(V_N + F) complex near the h-BN/monolayer-MoS2 interface, 1.8 Å into the h-BN from interface 1 by r2SCAN+rVV10 (remark: one site in one model; a metastable level in HSE06; includes a wider rearrangement of the stack; its depth differs with its charge; the same calculation in HSE06 missed its lab check) -> transition level above valence band of monolayer MoS2 (+1/0) 0.52 eV
RC of CuI + N2O -> CuOI + N2 (gas-phase oxygen transfer), singlet by PW6B95-D3(BJ)//ωB97X-D3(BJ) (remark: not checked against measurements) -> enthalpy at 298 K relative to the separated reactants -76.2 kJ/mol
bare monoclinic HfO2(-111), one impact of a neutral 25 eV Br atom, incident along the normal, on a line that passes 0.80 Å from O 1.2 Å below the top and 1.59 Å from Hf 1.2 Å below the top, slab at 0 K by r2SCAN molecular dynamics (remark: not checked against measurements; one trajectory, not a mean) -> relaxed depth of the Br that stays (below the host's highest atom, negative above it) -1.2 Å, number of the slab's bonds left broken (between the atoms that remain, after relaxing) 0.00
a Si dangling bond (backed by three N) with As in place of the Si near the interface of SiO2 on Si3N4, 6.8 Å into the amorphous Si3N4 from interface 1 by HISS (remark: one site in one model; the glass itself may hold the carrier; the same calculation in HSE06 missed its lab check) -> transition level above valence band of amorphous Si3N4 (+2/0) 0.97 eV
bare (110) face of InAs, surface In atom (bonded to 3 As, and to N of the adsorbate; level with the adsorbate-free surface's top heavy atom) beside the adsorbed product of the step SiH3(NiPr2) → SiH3* + NiPr2*, coverage 0.64 per nm² by PBEsol ΔSCF on r2SCAN+rVV10 geometries (remark: its lab check passed, but had no case like this; the product may have lower forms) -> core-level In 3d5/2 binding-energy shift (relative to the substrate's own line) -0.21 eV
wurtzite GaN, Cd atom occupying a Ga lattice site paired with a missing N atom, charge +1, spin 1/2, about Cs symmetry, nucleus: Ga with 4 N at 1.89 to 1.96 Å, 3.18 Å from the atom with the most spin by r2SCAN on HSE06 geometries (remark: this charge is never the stable one; the sign means little, as η is near 1) -> quadrupole coupling eQVzz/h of ⁶⁹Ga -13.4 MHz
Al_2 cluster on monolayer MoSe2, lowest form found, unreacted with the surface by rev-vdW-DF2 (remark: the same calculation in r2SCAN+rVV10 missed its lab check) -> binding energy per atom against isolated adatoms (positive if bound) 0.19 eV, energy to detach one atom as an isolated adatom 0.38 eV, energy per atom relative to the bulk metal 1.79 eV, binding energy per atom against free atoms (positive if bound) 1.56 eV
In-substituted wurtzite Zn0.67Mg0.33O (cation-site fraction 12.5%) with compensating cation vacancies (cation-site fraction 6.25%), stress-free, one quasi-random Zn23Mg16In6O48 cell, uniform polarization reversal through the layered hexagonal structure by r2SCAN+rVV10 (remark: this method missed its lab check; real films switch at far lower fields) -> intrinsic coercive field from the path's steepest slope (forward) 2.1 MV/cm, intrinsic coercive field from the path's steepest slope (backward) 2.5 MV/cm
zinc-blende Si0.5Ge0.5, Ta atom occupying a Si lattice site, an ordered alloy, charge 0, spin 1/2, about D2d symmetry, nucleus: Ta with 4 Ge at 2.53 Å, part of the defect and with the most spin by PBEsol on HSE06 geometries -> net spin on the atom (in its Voronoi cell) 0.653 electrons
F loss from TaF5* to give TaF4* and F* on the Si-terminated (10-12) facet of TaSi2 already carrying 17.7 Ta adatoms per nm², 1.53 nm² cell by harmonic transition-state theory on r2SCAN+rVV10//rev-vdW-DF2 (remark: the same calculation in rev-vdW-DF2 missed its lab check on clean surfaces' barriers; the layer has a lower arrangement that the search missed; the surface itself rearranges; a lower path, on which other bonds change too, may exist; may be too fast, as any rise to the separated fragments isn't counted) -> log10 of the reaction probability per collision from the gas (300 °C) 0.0
clean Si(001)-2x1, reaction Si4H10(g) → Si2H5* + Si2H5* (dissociative adsorption; the two halves go to the two atoms of one dimer) at whichever two nearby dimer atoms give the lowest path (bare Si and bare Si), 2.36 nm² cell by HSE06-D3(BJ)//r2SCAN+rVV10 (remark: r2SCAN+rVV10 missed its lab check on barriers) -> activation barrier (from the adsorbed state) 0.41 eV, transition-state energy (relative to the separated reactants) -0.88 eV, reverse barrier 2.37 eV, overall barrier (largest rise from any state to a later one) 0.41 eV
HfO2 (polar orthorhombic Pca2₁) doped with Ba on 6.25% of the cation sublattice and charge-balanced by vacancies on 3.12% of O sites, (001) film at +2% biaxial strain, one quasi-random Hf30Ba2O62 cell, uniform polarization reversal with oxygen crossing the cation planes, through Pbcm by PBEsol (remark: not checked against measurements) -> switching barrier 142.9 meV per formula unit, energy of the reversed state relative to the start, with the dopants left in place 0.0 meV per formula unit, spontaneous polarization (half the charge switched along c) 65.4 μC/cm²
IM3 in the aqueous-phase attack of H3PO4 on the Si-N bond of Si(NH2)2(OH)-NHSiH3 (Si₃N₄ cluster model), no further explicit waters, etchant at 1 mol/L, associative path; at this point: adduct by B3LYP-D4/C-PCM -> Si-N distance (bond to the leaving group) 1.958 Å
B4C (Cm, #8), Ag interstitial defect by DD-RSH-CAM (remark: a lower state may be missing; the guest may have taken a host atom's site; a further charge may be stable; this method missed its lab check) -> lowest stable charge -3 e
reaction Ni(acac)2* + H* → Ni(acac)* + Hacac* on Ni/Si-terminated NiSi(010) (axes b < a < c), Hacac: acetylacetone (enol), acac: acetylacetonate by harmonic transition-state theory on optB88-vdW//rev-vdW-DF2 (remark: the same calculation in rev-vdW-DF2 missed its lab check on barriers; the surface itself rearranges; only an estimate, as no saddle converged) -> log10 of the backward rate constant in s⁻¹ (300 °C, per site at unit coverages) 3.6
TiSi2 (Cmcm, #63), Ar hopping between interstitial positions, on the way Ar takes a site of Si and pushes that atom out, in the fastest direction, along [001] by RPBE + harmonic transition-state theory on rescaled r2SCAN geometries and vibrations (remark: not checked against measurements; the lowest interstitial has a host atom off its site, which may take a high barrier to reach; the small cell strains the interstitial, raising its energy; the small cell strains the saddle, raising its energy; the barrier within one plane is at rougher settings; one saddle of the network is mostly a move of host atoms, with an assumed prefactor; one hop wasn't confirmed by a DFT saddle, so a barrier may be higher; a lower path may have been missed; most of the impurity would be trapped at vacancies, so a measured diffusivity would be lower; reaching this path from the most stable site may cost more) -> log10 of the diffusivity in m²/s (100 °C) -17.9, log10 of the diffusivity in m²/s (400 °C) -13.1, log10 of the diffusivity in m²/s (800 °C) -10.9, activation energy of diffusion (Arrhenius slope at 400 °C) 0.80 eV, log10 of the diffusion prefactor D0 in m²/s (400 °C) -7.1
alpha-cristobalite SiO2 (101) surface carrying 4.9 × 10¹⁴ single silanols/cm², band of the antisymmetric La-O stretch of OH bonded to La (one mode per cell) at the reacting site before the step La-O-H* + Hf(NMe2)4 → La-O-Hf(NMe2)3* + HNMe2 (earlier: LaCp3 binds at O-H and loses Cp as CpH, then H2O replaces the grafted group's Cp with OH, releasing CpH (twice)), 1.6 nm² cell by r2SCAN+rVV10 (remark: such values missed their lab check in r2SCAN+rVV10; other bonds also changed, which the equation doesn't show; less sure, as it couples to atoms that were held) -> harmonic wavenumber 483 cm-1, harmonic wavenumber with D in place of H 471 cm-1
clean (010) surface of β-Ga2O3, F atom (in F4Mo; bonded to Mo; F-Mo 1.83 Å) of reacted MoF6 (split into F4Mo (on Ga and O) and 2 × F (on Ga)), coverage 0.73 per nm² by PBEsol ΔSCF on r2SCAN+rVV10 geometries (remark: not checked against measurements; the surface is metastable, as it has a lower form; other products may be lower; less sure, as electrons probably drifted into a level that the hole pulls down) -> core-level F 1s binding-energy shift (relative to F bonded to Mo in gaseous MoF6) -2.20 eV
theta-Al2O3, N atom occupying an O lattice site paired with a N atom occupying an O lattice site, charge +1, spin 1/2, on the O site with 3 Al at a mean 1.79 Å and the O site with 3 Al at a mean 1.79 Å, about C2h symmetry, nucleus: O with 3 Al at 1.75 to 1.89 Å, 2.98 Å from the atom with the most spin, mean of 4 alike by HSE06 (remark: this charge is never the stable one) -> net p spin on the atom (in its PAW sphere) 0.009 electrons
single Au adatom on the Ta(100) surface by r2SCAN+rVV10 (remark: this method missed its lab check on barriers) -> hopping diffusion barrier in the easiest direction 0.612 eV
amorphous In-Ga-Zn-O (In:Ga:Zn = 2:3:1), Ga atom (bonded to 4 O; 2.34 Å from the defect) at interstitial H (charge -1; as H on metal; nearest metals In at 1.8 Å, Zn at 1.9 Å, Ga at 2.3 Å, In at 2.6 Å and In at 3.5 Å) by r2SCAN (remark: such values missed their lab check; a learned potential made the glass; usually not the lowest form at this charge; includes a lasting rearrangement of the glass) -> quadrupole coupling C_Q of ⁷¹Ga 19.2 MHz, field-gradient asymmetry η 0.51
cleavage of the Si-N bond in Si(OH)3-NHSi(NH2)3 (a Si3N4 model cluster) by aqueous F⁻, 3 further explicit waters, etchant at 1 mol/L, associative path by PBE0-D3(BJ)/SMD//B3LYP-D4 (remark: this method missed its lab check) -> Gibbs energy of the product complex relative to the separated reactants (25 °C) -0.3 kJ/mol
insertion RuF5(g) + SiF2(g) → Ru(SiF3)F4(g) by ωB97X-D3(BJ) -> Ru-F distance (reacting bond in the first reactant) 1.83 Å, Ru-F Mayer bond order (reacting bond in the first reactant) 0.89, Hirshfeld charge on the Ru in the first reactant 1.02 e
amorphous indium-zinc oxide (2:1 In:Zn), O atom (neighbours In at 2.06 Å (which has 5 O), In at 2.17 Å (6 O), In at 2.25 Å (6 O), In at 2.30 Å (5 O)), defect-free, quenched sample 7, 1 eV broadening, energy scale calibrated to ZnO's measured peak by r2SCAN with a full core hole (remark: not checked against measurements; a learned potential made the glass) -> peak cross-section of the O K-edge absorption (1st of 3 peaks) 1.33 Mb, peak cross-section of the O K-edge absorption (2nd of 3 peaks) 0.64 Mb, peak cross-section of the O K-edge absorption (3rd of 3 peaks) 0.42 Mb